First-principles data

Within DFT (r2SCAN), V₂MoMn (space group Fm-3m) is found to have a mean V Bader volume of 11.0 Å^3, a mean Mo Bader volume of 18.4 Å^3 and a mean Mn Bader volume of 14.2 Å^3.
Within DFT (r2SCAN), CsK(BF4)2 (space group R-3m) is found to have a mean Cs Bader volume of 35.2 Å^3, a mean K Bader volume of 19.0 Å^3, a mean B Bader volume of 1.0 Å^3 and a mean F Bader volume of 15.9 Å^3.